Relaxed structures from a DFT study of the gas-phase abstraction Ir(acac)(CO)2 + O → Ir(CH3C(O)CHC(CH2)O)(CO)2 + OH; acac: acetylacetonate

They can include metastable forms and fragments. Learned potentials proposed many of the starting structures.

The products' complex (7 C, 7 H, 1 Ir and 5 O atoms, triplet), relaxed in ωB97X-D3(BJ):
20
pbc="F F F"
Ir 0.014 1.008 -1.487
C 0.337 -3.07 -0.299
H 2.52 1.408 -0.908
H 0.349 -3.686 0.602
H 0.553 -3.521 -1.27
C 0.049 -1.672 -0.224
O 0.051 -1.023 -1.343
C -0.247 -1.124 1.045
H -0.196 -1.797 1.9
C -0.676 0.191 1.286
C -1.084 0.606 2.674
H -0.38 1.377 3.027
H -2.084 1.065 2.638
H -1.087 -0.234 3.38
O -0.775 1.109 0.407
C 0.545 0.861 -3.265
O 0.885 0.741 -4.348
C -0.226 2.849 -1.655
O -0.374 3.979 -1.724
O 1.827 0.934 -0.434

The reactants' complex (7 C, 7 H, 1 Ir and 5 O atoms, triplet), relaxed in ωB97X-D3(BJ):
20
pbc="F F F"
Ir 0.062 1.182 -1.542
C 0.409 -2.927 -0.243
H 1.361 -3.169 -0.74
H 0.367 -3.42 0.736
H -0.402 -3.31 -0.882
C 0.272 -1.43 -0.14
O 0.395 -0.817 -1.253
C 0.041 -0.837 1.109
H -0.044 -1.502 1.967
C -0.037 0.541 1.359
C -0.208 1.038 2.77
H 0.607 1.739 3.007
H -1.153 1.598 2.834
H -0.216 0.221 3.503
O 0.036 1.469 0.485
C 0.272 0.93 -3.383
O 0.392 0.753 -4.502
C -0.059 3.031 -1.785
O -0.146 4.161 -1.912
O -1.948 0.747 -1.387

The products' complex (7 C, 7 H, 1 Ir and 5 O atoms, triplet), relaxed in ωB97X-D3(BJ):
20
pbc="F F F"
Ir 0.034 1.879 -0.879
C -2.129 -1.83 -0.904
H -2.187 -2.787 -0.384
H 1.156 -1.328 -1.405
H -2.74 -1.649 -1.791
C -1.229 -0.809 -0.456
O -1.191 0.274 -1.152
C -0.445 -1.063 0.704
H -0.592 -2.019 1.204
C 0.501 -0.183 1.256
C 1.283 -0.591 2.474
H 2.328 -0.764 2.174
H 1.278 0.231 3.205
H 0.889 -1.506 2.934
O 0.798 0.965 0.782
C -0.667 2.684 -2.389
O -1.11 3.168 -3.326
C 1.166 3.318 -0.621
O 1.875 4.199 -0.446
O 0.981 -2.189 -0.978
